First-principles data

formula, space group, theory, surface formation energy per unit area [J m⁻²], workfunction ϕ [eV]
Au4Ba, Cmcm, "PBE, for its lowest face", 0.45, 4.06